DFT results

compound	system	method	remark	core-level Hf 4f7/2 binding energy (from the vacuum level, calibrated to one measured line) [eV]
hydroxylated monoclinic HfO2(-111), with 2.3 terminal OH and 2.3 bridging OH per nm²	surface Hf atom (bonded to 6 O; 1.9 Å below the surface's top heavy atom; one of 6 alike)	HSE06 ΔSCF on r²SCAN+rVV10 geometries	its lab check passed, but had no case like this; its calibration, in a metal, may not carry over; less sure for a transition metal in a compound	21.51